## NaMnScTe3 in Cmcm
r²SCAN+rVV10 shifted to the HSE06 gap results
zero-frequency electronic refractive index: 2.91
ε_inf: 8.46
optical constant n at 589 nm: 4.10
long-wavelength birefringence: 0.283
Δn at 589 nm: 1.332
direct absorption edge (α = 1 μm⁻¹): 1.90 eV